Computed values

At the r2SCAN level, CaZnGe [P6_3/mmc] shows a formation energy of -0.60 eV per atom. According to HSE06+D3, CaPbCl4 [C2/m] has a net magnetic moment μ of 0.00 μB/atom. According to r2SCAN+rVV10, perovskite LaLuO3 has a shear modulus of elasticity of 76 GPa and an elastic modulus of 197 GPa. According to the single-layer tool (HSE06, on r2SCAN+D4's structure), Ge4SeS3 [P-1] has an isolated monolayer bandgap (HSE06) of 2.36 eV.